B2GP-PLYP-D3(BJ)//ωB97X-D3(BJ) run on V(NH2)2⁻ formation by electron attachment to gas-phase VO(NH2)2 with loss of a neutral oxygen atom (remark: not checked against measurements; a ground state's spin is unsure) finished: 0 K thermochemical limit for the reaction = 6.76 eV
ωB97M-V//ωB97X-D3(BJ) run on electron ionization of gaseous GeCl2(NH2)2 with neutral loss of GeCl2(NH2) to leave NH2⁺ and 2 free electrons (remark: not checked against measurements) finished: 0 K thermochemical limit for the reaction = 14.71 eV
r²SCAN-D4//ωB97X-D3(BJ) run on gas-phase dissociative ionization e⁻ + GaMe(NiPr2) → Ga(NiPr2)⁺ + CH3 + 2 e⁻ (remark: not checked against measurements) finished: 0 K thermochemical limit for the reaction = 8.02 eV
PBE0-D3(BJ)//ωB97X-D3(BJ) run on gas-phase dissociative electron attachment e⁻ + InMe2Cl → InMe2 + Cl⁻ (remark: not checked against measurements) finished: 0 K thermochemical limit for the reaction = 0.76 eV